Crystal & Symmetry & Functional & Remark & Energy of mixing ΔE_mix (reference states: NaCN and NaCP, both in space group Pmmn) [meV atom⁻¹] \\
\hline
Na4C4PN3 & Fmm2 & optB88-vdW & doubtful: it includes the strain energy of another functional's geometry & 57.28 \\
Na4C4P3N & Fmm2 & DFT (r2SCAN) & doubtful: the cell and its end members may not have kept one structure & 48.32 \\